DFT results

At the PBEsol level, a sheet of WMoTe2SSe shows a mixing energy relative to isostructural WMoS3Se and WMoTe3Se sheets of 6.336 meV atom⁻¹.
At the PBEsol level, the (010) surface of monoclinic Pb3S2Se (space group C2/c, monoclinic) (19.0 Å film) shows a specific surface energy of 0.45 J/m2.
At the HSE06 level, a neutral Ni-site vacancy (4-fold site) in tetragonal PdNi5Se8 (space group I-4m2, tetragonal) (28-atom cell, from the pure elements) (remark: doubtful: it includes the strain energy of another functional's geometry) shows a defect formation energy of 0.40 eV.
According to LDA, a Ru substitutional on Fe in rhombohedral Mn3FeSi4 (space group R3, rhombohedral) (1 in 4) has a DOS near EF (about ±0.4 eV) of 0.930 states/eV per atom, a spin polarisation near the Fermi level of -9.55 %, a total spin moment per cell of 6.861 μB and a largest atomic spin magnetic moment of 0.600 μB.
According to PBEsol+D3(BJ), Zn substituting for Cd in BeCd4Te5 (space group I-4) (1 in 12) has a calculated largest eigenvalue gap in the neighborhood of the Fermi level of 1.020 eV and a calculated gap between the highest occupied and lowest unoccupied levels of 1.020 eV.
At the r2SCAN+rVV10 level, a 2D form of rhombohedral Ca2MnI6 (space group R-3, rhombohedral) (1 layer) shows a cleavage energy of 0.18 J/m2.
According to PET-OMAD-S (machine-learned potential), Sc2SbS (space group Pmmn) has a V/N of 21.1 Å³/atom.
According to evGW0@r2SCAN, triclinic ordered Cd0.875Hg0.125S0.5Se0.5 (space group P1, triclinic) has a calculated largest eigenvalue gap in the neighborhood of the Fermi level of 1.348 eV and a calculated gap between the highest occupied and lowest unoccupied levels of 1.348 eV.